[r²SCAN on r²SCAN+rVV10 geometries] clean (0001) surface of β-Si3N4, surface Si atom (bonded to 3 N, and to Cl of the adsorbate; 0.3 Å below the adsorbate-free surface's top heavy atom; Si-N 1.70 to 1.76 Å, Si-adsorbate Cl 2.08 Å; one of 2 alike) beside intact adsorbed Si2Cl6, coverage 0.67 × 10¹⁴ cm⁻² (remark: the surface is metastable, as it has a lower form; partly dissociated, with a bond stretched by over 18%; at best metastable, as a reacted form is lower): ground-state QTAIM charge of Si = 3.04 e, Bader atomic charge q(Si) in the core-hole final state, hole charge counted = 2.85 e, initial-state ΔBE(Si 2p3/2) range across like atoms (max − min) = 0.05 eV